| crystal | symmetry | method | remark | result |
|---|---|---|---|---|
| BaHfAs<sub>2</sub>O<sub>8</sub> | C2/m, no. 12 | PBEsol | doubtful | hole eff. mass (directional harmonic avg.) 3.399 m₀ |
| LuGe<sub>2</sub>TaO<sub>8</sub> | I-4, no. 82 | PBEsol | doubtful | hole eff. mass (directional harmonic avg.) 1.484 m₀ |
| ScYN<sub>2</sub> | Pmmn, no. 59 | r2SCAN | - | hole eff. mass (directional harmonic avg.) 0.369 m₀ |
| Cs<sub>6</sub>B<sub>2</sub>S<sub>5</sub>O | Pm, no. 6 | r2SCAN | doubtful | hole eff. mass (directional harmonic avg.) 3.486 m₀ |
| Na<sub>2</sub>ScSbSe<sub>4</sub> | P2/m, no. 10 | PBEsol | doubtful | hole eff. mass (directional harmonic avg.) 0.327 m₀ |
| ordered Sn<sub>0.75</sub>Ge<sub>0.25</sub>S<sub>2</sub> | P1, no. 1 | r2SCAN | - | hole eff. mass (directional harmonic avg.) 0.867 m₀; maximum zone-centre phonon frequency ω<sub>max</sub> of the modelled cell 402.3 cm^-1; SnS<sub>2</sub>–GeS<sub>2</sub> mixing energy (Pna21 endmembers as reference) -1.009 meV/atom |
| Co2Ir2Sb4TeSe3 | P1 | MS2 | doubtful | hole eff. mass (directional harmonic avg.) 0.289 m₀ |
| Mg2GeSe4 | I-42m | r2SCAN | doubtful | hole eff. mass (directional harmonic avg.) 1.376 m₀ |
| ordered Sr<sub>2</sub>MgSb<sub>1.5</sub>As<sub>0.5</sub> | Cm, no. 8 | r2SCAN | - | hole eff. mass (directional harmonic avg.) 0.775 m₀; maximum zone-centre phonon frequency ω<sub>max</sub> of the modelled cell 259.3 cm^-1; Sr<sub>2</sub>MgSb<sub>2</sub>–Sr<sub>2</sub>MgAs<sub>2</sub> mixing energy (Cmc21 endmembers as reference) 4.616 meV/atom |
| ordered CdBr<sub>1.25</sub>Cl<sub>0.75</sub> | Pm, no. 6 | HSE06+D3(BJ) | doubtful | hole eff. mass (directional harmonic avg.) 1.546 m₀ |
| Cs<sub>2</sub>LiIrCl<sub>6</sub> | P-3m1, no. 164 | PBEsol | doubtful | hole eff. mass (directional harmonic avg.) 2.559 m₀ |
| Y4Ge2BrCl3 | Cm | HSE06+D3(BJ) | - | hole eff. mass (directional harmonic avg.) 0.534 m₀; Y<sub>2</sub>GeCl<sub>2</sub>–Y<sub>2</sub>GeBr<sub>2</sub> mixing energy (P-3m1 endmembers as reference) 1.868 meV/atom |
| Al<sub>2</sub>VAsO<sub>8</sub> | F-43m, no. 216 | PBEsol | - | hole eff. mass (directional harmonic avg.) 1.580 m₀; modulus of rigidity (Hill average) 58.16 GPa; Young's modulus E in the Hill approximation 159.1 GPa; maximum zone-centre phonon frequency ω<sub>max</sub> of the modelled cell 995.7 cm^-1; AlVO<sub>4</sub>–AlAsO<sub>4</sub> mixing energy (Fd-3m endmembers as reference) 0.378 meV/atom; Poisson's ratio (Hill) 0.368 |
| ordered Ag<sub>2</sub>ZnSn<sub>0.5</sub>Ge<sub>0.5</sub>S<sub>4</sub> | P1, no. 1 | r2SCAN | - | hole eff. mass (directional harmonic avg.) 0.474 m₀; maximum zone-centre phonon frequency ω<sub>max</sub> of the modelled cell 375.2 cm^-1; Ag<sub>2</sub>ZnSnS<sub>4</sub>–Ag<sub>2</sub>ZnGeS<sub>4</sub> mixing energy (Pc endmembers as reference) 2.232 meV/atom |
| Mg<sub>4</sub>Hg<sub>2</sub>Se<sub>4</sub>TeS | Cm, no. 8 | r2SCAN | doubtful | hole eff. mass (directional harmonic avg.) 0.345 m₀ |
| SrInS2Cl | C2/m | r2SCAN | - | hole eff. mass (directional harmonic avg.) 1.006 m₀ |
| Li5PS | P4/mmm | r2SCAN | - | hole eff. mass (directional harmonic avg.) 0.457 m₀ |
| MgCdZnTeO<sub>6</sub> | R3, no. 146 | r2SCAN+D3(BJ)-ATM | - | hole eff. mass (directional harmonic avg.) 2.382 m₀ |
| CsGeSbBr<sub>6</sub> | P312, no. 149 | r2SCAN | doubtful | hole eff. mass (directional harmonic avg.) 4.614 m₀ |
| Cs<sub>2</sub>PbZn<sub>2</sub>O<sub>4</sub> | C2/m, no. 12 | BLYP | - | hole eff. mass (directional harmonic avg.) 2.345 m₀ |
| Ca2ZnO3 | C2/m | vdW-DF-cx | doubtful | hole eff. mass (directional harmonic avg.) 1.652 m₀ |
| YCuOTe | P4/nmm, no. 129 | vdW-DF2 | - | hole eff. mass (directional harmonic avg.) 0.518 m₀ |
| LaAuOSe | P4/nmm, no. 129 | PBEsol | - | hole eff. mass (directional harmonic avg.) 0.292 m₀ |
| ordered CdSiP<sub>0.5</sub>Sb<sub>1.5</sub> | C2, no. 5 | mBEEF | - | hole eff. mass (directional harmonic avg.) 0.140 m₀ |